First-principles data

Task: estimate the r²SCAN result for Sr₂PtGe₃ in Pmm2.
Answer: nearest neighbours (Pt–Ge) 2.42 Å, nearest neighbours (Ge–Ge) 2.50 Å, nearest neighbours (Sr–Ge) 3.34 Å and nearest neighbours (Sr–Pt) 3.36 Å

Q: What does r²SCAN give for Np₂Au₃Al₄Si₂ in Cmmm?
A: The nearest neighbours (Si–Si) is 2.41 Å, the nearest neighbours (Au–Si) is 2.44 Å, the nearest neighbours (Au–Al) is 2.57 Å and the nearest neighbours (Np–Si) is 3.10 Å.

Q: What does r²SCAN give for Sr₂Ga₃Al in P-6m2?
A: The nearest neighbours (Ga–Al) is 2.51 Å, the nearest neighbours (Ga–Ga) is 2.51 Å and the nearest neighbours (Sr–Ga) is 3.46 Å.

Task: estimate the r²SCAN result for AgGaSn in Imm2.
Answer: nearest neighbours (Ga–Sn) 2.75 Å, nearest neighbours (Ag–Ag) 2.79 Å and nearest neighbours (Ag–Ga) 2.79 Å

Task: estimate the r2SCAN+U result for MnGeO₃ ilmenite.
Answer: nearest neighbours (Ge–O) 1.88 Å and nearest neighbours (Mn–O) 2.09 Å

Q: What does r²SCAN give for HfNbRu₂ in P4/mmm?
A: The nearest neighbours (Hf–Ru) is 2.77 Å and the nearest neighbours (Nb–Ru) is 2.77 Å.

Task: estimate the r²SCAN result for La₂Ni₃In₅ in Cmc2₁.
Answer: nearest neighbours (La–Ni) 2.64 Å and nearest neighbours (Ni–In) 2.66 Å

Task: estimate the r²SCAN result for RbMnOSe in Pmmn.
Answer: nearest neighbours (Mn–O) 2.08 Å, nearest neighbours (Mn–Se) 2.66 Å, nearest neighbours (Rb–O) 2.85 Å and nearest neighbours (Rb–Se) 3.26 Å

Q: What does r²SCAN give for LaGa₂Al₄ in Cmmm?
A: The nearest neighbours (Ga–Ga) is 2.52 Å, the nearest neighbours (Ga–Al) is 2.62 Å and the nearest neighbours (La–Ga) is 3.24 Å.

Task: estimate the r2SCAN+rVV10 result for La₂SnSe in Cmcm.
Answer: nearest neighbours (La–Se) 2.98 Å and nearest neighbours (Sn–Sn) 3.10 Å

Task: estimate the r²SCAN result for Pd4AuB in C2/c.
Answer: nearest neighbours (Pd–B) 2.05 Å and nearest neighbours (Pd–Au) 2.80 Å

Q: What does r²SCAN give for LiEu₂RhN₂ in Pmmm?
A: The nearest neighbours (Rh–N) is 1.87 Å, the nearest neighbours (Li–N) is 1.98 Å and the nearest neighbours (Eu–N) is 2.54 Å.